Simulation summary

| Crystal | Space group | Functional | Remark | Energy of mixing from Mg2RhAl3 and Mg2RhIn3 in the R-3m structure [meV/atom] |
|---|---|---|---|---|
| Mg2RhAl2In | C2/m | DFT (LDA) | doubtful: it includes the strain energy of another functional's geometry | 17.02 |